Simulation summary

Task: estimate the rVV10 result for trigonal Hf1 S3 Se1 Ta1 [P3m1].
Answer: electronic DOS in a window of about ±0.2 eV centered on the Fermi energy 0.435 states/eV per atom, Hill-averaged shear modulus G$_{H}$ 26.85 GPa, Young's modulus E in the Hill approximation 66.36 GPa, c$_{11}$ 135.4 GPa, c$_{12}$ 29.25 GPa and c$_{13}$ 12.36 GPa

Q: What does HSE give for orthorhombic Al1 In1 N1 Sb1 [P222$_{1}$] (remark: doubtful: it relaxed to a cell whose proportions differ from the given one's by over 8%)?
A: The electronic DOS in a window of about ±0.2 eV centered on the Fermi energy is 0.331 states/eV per atom.

Task: estimate the GGA-PBEsol result for NbPt3 [P4/mmm].
Answer: electronic DOS in a window of about ±0.2 eV centered on the Fermi energy 0.802 states/eV per atom, Fermi-surface average of v$_{F}$ 5.411 10⁵ m/s, Hill-averaged shear modulus G$_{H}$ 103.8 GPa, Young's modulus E in the Hill approximation 275.5 GPa, c$_{11}$ 439.8 GPa and c$_{12}$ 142.3 GPa

Q: What does WC give for CaZn2Si2 [I4/mmm]?
A: The electronic DOS in a window of about ±0.2 eV centered on the Fermi energy is 0.212 states/eV per atom.

Task: estimate the LDA result for hexagonal Sc1 Si6 Y2 [P6/mmm] (remark: doubtful).
Answer: electronic DOS in a window of about ±0.2 eV centered on the Fermi energy 0.591 states/eV per atom

Task: estimate the LDA result for tetragonal Al4 Co5 Ge1 [P4/mmm] (+0.5% axial strain in the [001] direction).
Answer: electronic DOS in a window of about ±0.2 eV centered on the Fermi energy 0.635 states/eV per atom, spin polarization P close to the Fermi level 13.83 % and maximum local spin moment 0.429 μB

Task: estimate the r²SCAN result for tetragonal F2 Fe2 O1 Pb2 S2 [I4/mmm] ((001) in-plane biaxial strain of -1%) (remark: doubtful: the run may have ended in a false, metastable or unconverged electronic or spin state).
Answer: electronic DOS in a window of about ±0.2 eV centered on the Fermi energy 0.225 states/eV per atom and spin polarization P close to the Fermi level -99.63 %

Task: estimate the WC result for La2PdCuGe2 [P-6m2] (+2.4% uniaxial strain along [1-100]).
Answer: electronic DOS in a window of about ±0.2 eV centered on the Fermi energy 0.654 states/eV per atom

Task: estimate the WC result for rhombohedral Ni1 Ru3 Sc2 [R$\bar{3}$m].
Answer: electronic DOS in a window of about ±0.2 eV centered on the Fermi energy 0.704 states/eV per atom

Q: What does r²SCAN give for trigonal Au2 Ba1 La1 Zn2 [P$\bar{3}$m1]?
A: The electronic DOS in a window of about ±0.2 eV centered on the Fermi energy is 0.614 states/eV per atom, the free-carrier plasma energy averaged over all directions is 4.187 eV, the Drude ħω_p (ab-plane component) is 4.772 eV, the ħω_p,c is 2.655 eV, the orientation-averaged ρλ product is 17.23 10⁻¹⁶ Ω m² and the basal-plane resistivity scaling figure of merit (ρ$_{0λ}$) is 13.55 10⁻¹⁶ Ω m².

Task: estimate the MS-PBEl result for rhombohedral Hf1 Mo1 Nb2 O6 [R3].
Answer: electronic DOS in a window of about ±0.2 eV centered on the Fermi energy 0.840 states/eV per atom and maximum local spin moment 0.000 μB

Q: What does GGA-PBEsol give for orthorhombic Mo2 Nb1 Ta2 W1 [Cmmm]?
A: The electronic DOS in a window of about ±0.2 eV centered on the Fermi energy is 0.630 states/eV per atom, the Hill-averaged shear modulus G$_{H}$ is 87.71 GPa, the Young's modulus E in the Hill approximation is 235.3 GPa, the free-carrier plasma energy averaged over all directions is 7.854 eV, the orientation-averaged ρλ product is 7.017 10⁻¹⁶ Ω m² and the Poisson's ratio ν$_{H}$ in the Hill approximation is 0.342.

Task: estimate the r²SCAN result for cubic Cd1 Co1 Mn1 Ni1 [F$\bar{4}$3m].
Answer: electronic DOS in a window of about ±0.2 eV centered on the Fermi energy 0.754 states/eV per atom, Fermi-surface average of v$_{F}$ 3.787 10⁵ m/s, spin polarization P close to the Fermi level -51.28 % and maximum local spin moment 3.732 μB

Q: What does BLYP give for Co2FeSn [P4/mmm]?
A: The electronic DOS in a window of about ±0.2 eV centered on the Fermi energy is 0.718 states/eV per atom, the Fermi-surface average of v$_{F}$ is 2.874 10⁵ m/s, the spin polarization P close to the Fermi level is -41.84 % and the maximum local spin moment is 2.868 μB.

Q: What does GGA-PBEsol give for TaAu5 [P-62m]?
A: The electronic DOS in a window of about ±0.2 eV centered on the Fermi energy is 0.371 states/eV per atom, the Hill-averaged shear modulus G$_{H}$ is 55.72 GPa, the Young's modulus E in the Hill approximation is 152.8 GPa, the c$_{11}$ is 300.4 GPa, the c$_{12}$ is 167.3 GPa and the c$_{13}$ is 136.9 GPa.

Task: estimate the HISS result for Nb3Se2Te4 [P3m1] (at 4 GPa).
Answer: electronic DOS in a window of about ±0.2 eV centered on the Fermi energy 0.759 states/eV per atom